First-principles data

Compound, Functional, Remark, Thermodynamic threshold energy at 0 K [eV]
gas-phase ion-pair formation e⁻ + AlMe(NMe3) → Al(NMe3)⁺ + CH3⁻ + e⁻, ωB97M-V//ωB97X-D3(BJ), not checked against measurements, 7.42